DFT results

We ran PET-OMAD-S (machine-learned potential) on Ta₂Au₃ (I4/mmm, No. 139) (uniaxial [100] strain of +2%) and found that its energy difference ΔE with respect to the unstrained lattice is 2.140 meV/atom and its σ (uniaxial, tension positive) is 2.100 GPa.

We ran PET-MAD-S 1.6+D3(BJ) (machine-learned potential) on C₁₈H₁₄O₂S₂ (P1̄, No. 2) (at a pressure of 4 GPa) and found that its min. optical phonon freq. at Γ (imag. as negative) is 64.91 cm^-1.

We ran SevenNet-0 (machine-learned potential) on YAgGa (C2/m, No. 12) and found that its bulk elastic modulus is 71 GPa.

We ran DFT-PBEsol on Ba₂BiI (R3̄m, No. 166) and found that its Debye temperature from elastic wave velocities is 136.3 K.